Computed values

With DFT-HSE06, we obtain for Br₄Rb₂S (I4/mmm, tetragonal) (+1.5% shear deformation between [100] and [001]) a calculated electronic band gap of 3.1 eV.
Calculations on NaO₂Tb (R-3m, rhombohedral) with rMS-RPBEl yield an average volume per atom of 15 Å³/atom.
With WC, we obtain for AlGa₂P₃ (Cm, monoclinic) (+2% biaxial strain parallel to (010), zero out-of-plane strain) a calculated Eg^dir of 1.367 eV.
Calculations on NbW2AgAl5 (C2) (+1% biaxial strain in the (100) plane, other dimensions held) with DFT-r2SCAN yield a nearest-neighbor distance averaged over all atoms of 2.638 Å, a smallest first-neighbour distance of silver of 2.478 Å and a longest Ag bond length in the first coordination shell of 3.042 Å.